DFT results

| compound | functional | remark | result |
|---|---|---|---|
| reaction TaH3Cp2* → TaH3(Cp)* + (Cp)* on Si-terminated TaSi2(10-12) | rev-vdW-DF2 | it probably has a faster way to split; DFT didn't follow the whole path | TS Ta···C distance (bond cleavage) 2.83 angstrom; magnitude of the imaginary vibrational wavenumber at the saddle point, slab kept rigid 40 cm-1; Bader charge on the adsorbate in the transition state (net) -0.70 e; ZPE correction to the forward barrier -0.06 eV |
| Ta(C<sub>2</sub>H<sub>5</sub>)Cl<sub>4</sub>(a) + H(a) → TaCl<sub>4</sub>(a) + C<sub>2</sub>H<sub>6</sub>(a) on Al<sub>3</sub>Ta(110) (Al-terminated) | rev-vdW-DF2 | - | TS Ta···C distance (bond cleavage) 2.50 angstrom; C-H separation at the saddle point for the nascent bond 1.41 angstrom; magnitude of the imaginary vibrational wavenumber at the saddle point, slab kept rigid 731 cm-1; Bader charge on the adsorbate in the transition state (net) -1.88 e; ZPE correction to the forward barrier 0.02 eV |
| the reaction Ta(CH3)3Cl2* + H* → Ta(CH3)2Cl2* + CH4* on N-terminated ε-TaN(10-11) | rev-vdW-DF2 | a lower path, on which other bonds change too, may exist; a much lower path may exist | TS Ta···C distance (bond cleavage) 2.34 angstrom; C-H separation at the saddle point for the nascent bond 1.51 angstrom; magnitude of the imaginary vibrational wavenumber at the saddle point, slab kept rigid 969 cm-1; Bader charge on the adsorbate in the transition state (net) -0.49 e; ZPE correction to the forward barrier -0.03 eV |